Computed values

gaseous WCl5(NiPr2)⁻, doublet, anion of: pentachloro(diisopropylamido)tungsten
functional: ωB97X-D3(BJ)
Hirshfeld charge of the tungsten atom: 0.48 e
minimum Hirshfeld charge on a single Cl atom: -0.35 e
max. Hirshfeld charge on one Cl atom: -0.23 e
Hirshfeld charge on the diisopropylamide ligand: -0.23 e
Hirshfeld atomic spin population of tungsten: 0.83
least positive Hirshfeld spin population of any chlorine atom: 0.03